| Compound | System | Theory | Remark | Shortest Si–N bond length [angstrom] | Longest Si-N bond distance [angstrom] | Interatomic distance of the Si-C bond (substrate to adsorbate) [angstrom] |
|---|---|---|---|---|---|---|
| clean β-Si3N4(0001) surface | surface Si atom (bonded to 3 N, and to C of the adsorbate; 0.3 Å below the adsorbate-free surface's top heavy atom) beside reacted Pt(MeCp)Me3 (split into C9H15Pt (on N and Si) and H (on N)), at a coverage of 0.67/nm² | r2SCAN+rVV10 | the surface is metastable, as it has a lower form; other products may be lower | 1.67 | 1.79 | 1.88 |